compound, symmetry, functional, result
TaAgBa2O6, Fm-3m, DFT-r2SCAN, elastic constant C11 238 GPa; elastic constant C12 88.4 GPa; elastic constant C44 70.2 GPa
GaCrF4, C2/c, r2SCAN+U, elastic constant C44 53.2 GPa; elastic constant C55 25.7 GPa; elastic constant C66 28.1 GPa; elastic constant C15 9.5 GPa; elastic constant C25 -3.0 GPa; elastic constant C35 -12.6 GPa
Al2ScSi2, P-3m1, DFT-r2SCAN, elastic constant C11 149 GPa; elastic constant C12 66.1 GPa; elastic constant C13 54.3 GPa; elastic constant C33 138 GPa; elastic constant C44 58.3 GPa; elastic constant C14 13.0 GPa
CrTiC, P-62m, DFT-r2SCAN, elastic constant C11 508 GPa; elastic constant C12 146 GPa; elastic constant C13 120 GPa; elastic constant C33 502 GPa; elastic constant C44 196 GPa
Ga2CoGd, Cmmm, DFT-r2SCAN, elastic constant C11 179 GPa; elastic constant C12 53.1 GPa; elastic constant C13 54.0 GPa; elastic constant C22 190 GPa; elastic constant C23 78.1 GPa; elastic constant C33 120 GPa
Ag2Cu(NO3)4, P-1, DFT-r2SCAN, elastic constant C44 10.4 GPa; elastic constant C55 11.4 GPa; elastic constant C66 6.8 GPa; elastic constant C14 1.7 GPa; elastic constant C15 -1.9 GPa; elastic constant C16 2.8 GPa
ZrBiSbO6, P-31c, DFT-r2SCAN, elastic constant C11 272 GPa; elastic constant C12 132 GPa; elastic constant C13 98.2 GPa; elastic constant C33 151 GPa; elastic constant C44 70.2 GPa; elastic constant C15 17.6 GPa
Sn2NiBa, Cmcm, DFT-r2SCAN, elastic constant C11 82.8 GPa; elastic constant C12 40.1 GPa; elastic constant C13 30.9 GPa; elastic constant C22 94.6 GPa; elastic constant C23 51.1 GPa; elastic constant C33 112 GPa
ZrYGe, I4/mmm, DFT-r2SCAN, elastic constant C11 105 GPa; elastic constant C12 58.5 GPa; elastic constant C13 59.5 GPa; elastic constant C33 169 GPa; elastic constant C44 56.5 GPa; elastic constant C66 49.8 GPa
Ni2YSrP2, P-3m1, DFT-r2SCAN, elastic constant C11 204 GPa; elastic constant C12 80.8 GPa; elastic constant C13 60.5 GPa; elastic constant C33 147 GPa; elastic constant C44 50.3 GPa; elastic constant C14 -0.1 GPa
C10H13NO2S, P-1, r2SCAN+rVV10, elastic constant C24 -0.9 GPa; elastic constant C25 4.1 GPa; elastic constant C26 0.1 GPa; elastic constant C34 -1.1 GPa; elastic constant C35 -3.3 GPa; elastic constant C36 -1.6 GPa
SnTeSe, C2/m, r2SCAN+rVV10, elastic constant C11 28.2 GPa; elastic constant C12 19.5 GPa; elastic constant C13 26.6 GPa; elastic constant C22 82.4 GPa; elastic constant C23 26.8 GPa; elastic constant C33 63.6 GPa
Mg2Nb2O7, C2/m, DFT-r2SCAN, elastic constant C11 227 GPa; elastic constant C12 93.9 GPa; elastic constant C13 93.0 GPa; elastic constant C22 117 GPa; elastic constant C23 72.7 GPa; elastic constant C33 190 GPa
disulphur dichloride (S2Cl2), Fdd2, r2SCAN+rVV10, elastic constant C44 8.5 GPa; elastic constant C55 6.5 GPa; elastic constant C66 5.1 GPa
C8H13NO6, P21, r2SCAN+rVV10, elastic constant C46 0.5 GPa
Cu2Fe2Sr3As4, P2/c, DFT-r2SCAN, elastic constant C46 6.1 GPa
β-zirconium chloronitride, -, r2SCAN+rVV10, elastic constant C11 179 GPa; elastic constant C12 79.2 GPa; elastic constant C13 17.2 GPa; elastic constant C33 45.5 GPa; elastic constant C44 11.1 GPa; elastic constant C14 0.1 GPa
Ga3RhZr2, Cm, DFT-r2SCAN, elastic constant C46 7.1 GPa
SnSr2S3F2, Pnma, DFT-r2SCAN, elastic constant C44 31.7 GPa; elastic constant C55 25.8 GPa; elastic constant C66 34.4 GPa
Y2Sb2O, C2/m, r2SCAN+rVV10, elastic constant C44 47.2 GPa; elastic constant C55 22.8 GPa; elastic constant C66 41.5 GPa; elastic constant C15 -5.4 GPa; elastic constant C25 -17.5 GPa; elastic constant C35 -5.6 GPa
RhHf3N, Cmcm, DFT-r2SCAN, elastic constant C44 78.0 GPa; elastic constant C55 116 GPa; elastic constant C66 109 GPa
Sc6CN2, C2/m, DFT-r2SCAN, elastic constant C46 29.5 GPa
AgVO5As, C2/c, r2SCAN+U, elastic constant C46 12.2 GPa
MgSr2AsP, Cmc21, r2SCAN+rVV10, elastic constant C44 28.8 GPa; elastic constant C55 38.0 GPa; elastic constant C66 34.6 GPa